Calculated properties

## monoclinic TaPu$_2$Ca$_3$N$_6$ in C2/m, #12
r²SCAN results
average volume of calcium atoms by Bader partitioning: 12.1 Å3
average volume of plutonium atoms by Bader partitioning: 16.9 Å3
average volume of tantalum atoms by Bader partitioning: 10.7 Å3
average volume of nitrogen atoms by Bader partitioning: 14.7 Å3

## tetragonal Zn$_4$AuY$_5$ in P4/mmm, #123
r²SCAN results
average volume of yttrium atoms by Bader partitioning: 17.2 Å3
average volume of gold atoms by Bader partitioning: 31.2 Å3
average volume of zinc atoms by Bader partitioning: 27.5 Å3

## Ta6RuRh in I4/mmm
r²SCAN results
average volume of tantalum atoms by Bader partitioning: 16.1 Å3
average volume of ruthenium atoms by Bader partitioning: 19.2 Å3
average volume of rhodium atoms by Bader partitioning: 18.8 Å3

## AgZn5Ga2 in I4/mmm
r²SCAN results
average volume of silver atoms by Bader partitioning: 18.6 Å3
average volume of zinc atoms by Bader partitioning: 14.8 Å3
average volume of gallium atoms by Bader partitioning: 16.9 Å3

## Mg14GaSb in P-6m2
r²SCAN results
average volume of magnesium atoms by Bader partitioning: 12.7 Å3
average volume of gallium atoms by Bader partitioning: 47.1 Å3
average volume of antimony atoms by Bader partitioning: 51.0 Å3

## tetragonal SnAu$_2$CaGe in P4/nmm, #129
r²SCAN results
average volume of calcium atoms by Bader partitioning: 15.0 Å3
average volume of gold atoms by Bader partitioning: 26.7 Å3
average volume of tin atoms by Bader partitioning: 23.9 Å3
average volume of germanium atoms by Bader partitioning: 18.8 Å3

## monoclinic MnBaKBr$_5$ in C2/c, #15
r2SCAN+U+rVV10 results
average volume of potassium atoms by Bader partitioning: 23.7 Å3
average volume of barium atoms by Bader partitioning: 28.6 Å3
average volume of manganese atoms by Bader partitioning: 15.3 Å3
average volume of bromine atoms by Bader partitioning: 45.9 Å3

## hexagonal ZrTh$_2$B$_6$C$_3$ in P6/mmm, #191
r²SCAN results
average volume of thorium atoms by Bader partitioning: 18.7 Å3
average volume of zirconium atoms by Bader partitioning: 13.1 Å3
average volume of boron atoms by Bader partitioning: 7.8 Å3
average volume of carbon atoms by Bader partitioning: 13.2 Å3

## LaIrSiH in P4/nmm
r²SCAN results
average volume of lanthanum atoms by Bader partitioning: 21.1 Å3
average volume of iridium atoms by Bader partitioning: 21.6 Å3
average volume of silicon atoms by Bader partitioning: 15.8 Å3
average volume of hydrogen atoms by Bader partitioning: 9.0 Å3

## monoclinic Cu$_2$CsF$_4$ in C2/c, #15
r2SCAN+U results
average volume of cesium atoms by Bader partitioning: 33.6 Å3
average volume of copper atoms by Bader partitioning: 13.6 Å3
average volume of fluorine atoms by Bader partitioning: 14.3 Å3

## trigonal HgLa$_6$Ge$_2$S$_{14}$ in P3, #143
r²SCAN results
average volume of lanthanum atoms by Bader partitioning: 20.8 Å3
average volume of mercury atoms by Bader partitioning: 20.0 Å3
average volume of germanium atoms by Bader partitioning: 12.0 Å3
average volume of sulfur atoms by Bader partitioning: 27.4 Å3

## tetragonal Mo$_7$Ti in P4/mmm, #123
r²SCAN results
average volume of titanium atoms by Bader partitioning: 9.9 Å3
average volume of molybdenum atoms by Bader partitioning: 16.4 Å3

## monoclinic NpSrLiO$_5$ in C2/c, #15
r²SCAN results
average volume of lithium atoms by Bader partitioning: 3.2 Å3
average volume of strontium atoms by Bader partitioning: 18.3 Å3
average volume of neptunium atoms by Bader partitioning: 13.2 Å3
average volume of oxygen atoms by Bader partitioning: 17.0 Å3

## orthorhombic Co$_6$VTi$_5$ in Immm, #71
r²SCAN results
average volume of titanium atoms by Bader partitioning: 9.7 Å3
average volume of vanadium atoms by Bader partitioning: 11.3 Å3
average volume of cobalt atoms by Bader partitioning: 16.2 Å3

## cubic ordered Sr$_{0.875}$Ca$_{0.125}$ in Fm-3m, #225
r²SCAN results
average volume of strontium atoms by Bader partitioning: 51.8 Å3
average volume of calcium atoms by Bader partitioning: 77.8 Å3

## monoclinic In$_5$KBr$_6$ in C2/m, #12
r2SCAN+rVV10 results
average volume of potassium atoms by Bader partitioning: 21.4 Å3
average volume of indium atoms by Bader partitioning: 31.7 Å3
average volume of bromine atoms by Bader partitioning: 40.4 Å3